Computed values

GGA-PBE gives the (100) surface of YNi2P2 (I4/mmm) (5.7 Å film) (remark: doubtful: it includes the strain energy of another functional's geometry) a surface energy of 1.61 J/m2. HSE06+D3(BJ) predicts that a neutral Se-on-Hg antisite (site 2 of 3) in Hg3Zn2SeTe4 (Cm) (30-atom cell) has a computed widest gap near the Fermi level of 0.850 eV and a computed gap between filled and empty levels of 0.850 eV. RPBE gives the (100) surface of Pt2GeSi (Pmn21) (5.4 Å film) (remark: doubtful: it includes the strain energy of another functional's geometry) a surface energy of 1.09 J/m2. GGA-PBEsol predicts that a (11-20)-oriented surface of GeSi3 (R3m, no. 160) (3.9 Å thick hydrogen-passivated film) has a surface energy relative to the bulk and H2 molecules of 0.208 J/m². GGA-PBE predicts that the (100) surface of FeB-type TiSi (Pnma) (9.7 Å film) has a density of states within about 0.2 eV of the Fermi level of 0.562 states/eV per atom. GGA-PBE gives a (010)-oriented surface of TiZrSi2 (Pmc21, no. 26) (15.4 Å thick) a work function of 3.81 eV. PBE0@PBE predicts that a sheet of In3GaSe3S (Pm) (3 layers) has a computed band gap of 2.06 eV. LDA gives Ti2TaBa3O9 (P4/mmm, no. 123) a density of states within about 0.4 eV of the Fermi level of 0.189 states/eV per atom.